{"formula": "Ba4Li3AgP4", "sg": "Imm2", "xc": "MACE-MPA-0 (machine-learned potential)", "bulk modulus [GPa]": 46}
{"formula": "LiAl2", "sg": "Fm-3m, cubic", "xc": "SOGGA", "lowest optical phonon at the zone centre (negative if imaginary) [cm⁻¹]": 219.1}
{"formula": "WMo3Se4Te4", "sg": "P3m1", "case": "+2.25% shear strain between [1-100] and [11-20]", "xc": "rVV10", "remark": "without LO-TO splitting", "highest zone-center phonon [cm-1]": 317}
{"formula": "Hg6ZnS2Se5", "sg": "R3m, rhombohedral", "case": "+1.12% shear strain between [0001] and [1-100]", "xc": "Stillinger-Weber (force field)", "energy relative to the unstrained cell [meV/atom]": 0.190, "shear stress [GPa]": 0.196}